Simulation summary

RPBE predicts that Sn at the (11-23)[1-100] symmetric tilt grain boundary in hcp Ru (1.21 solute atoms per nm²) (remark: the same calculation in r2SCAN missed its lab check) has an E_seg at the most stable site (reference: most stable site in bulk Ru, negative = bound) of -1.28 eV.